formula	space group	system	method	result
CdZnSnO₄	Imma, orthorhombic	-4.5% uniaxial strain along [100]	GGA-PBEsol	maximum distance from Zn to its first-shell neighbors 2.049 Å; ⟨ε⊥⟩ 1.341 %
brannerite-type ZnV2O6	C2/m	-1.6% biaxial strain in the (001) plane	r2SCAN meta-GGA	maximum distance from Zn to its first-shell neighbors 2.185 Å; relative change in the (001) interplanar spacing 2.858 %
MgZnO₂	C2/m, monoclinic	+3% uniaxial strain along [010]	r2SCAN meta-GGA	maximum distance from Zn to its first-shell neighbors 2.171 Å; ⟨ε⊥⟩ -0.706 %
CdZnSSe	Pmm2, orthorhombic	+1.2% uniaxial strain along [010]	GGA-PBEsol	maximum distance from Zn to its first-shell neighbors 2.451 Å; ⟨ε⊥⟩ -0.394 %
ZnPtO₃	Cmcm, orthorhombic	at 4 GPa	r2SCAN meta-GGA	maximum distance from Zn to its first-shell neighbors 2.028 Å; relative volume variation -2.225 %
Pt₁₀Zn₃Sn₃	Amm2, orthorhombic	+1.2% biaxial strain in the (100) plane	GGA-PBEsol	maximum distance from Zn to its first-shell neighbors 3.071 Å; relative change in the (100) interplanar spacing -1.547 %
CdZn₅O₆	Pmm2, orthorhombic	-	GGA-PBE	maximum distance from Zn to its first-shell neighbors 2.023 Å
CdZnW₂O₈	P2, monoclinic	+1.5% uniaxial strain along [010]	DFT-LDA	maximum distance from Zn to its first-shell neighbors 2.268 Å; ⟨ε⊥⟩ -0.488 %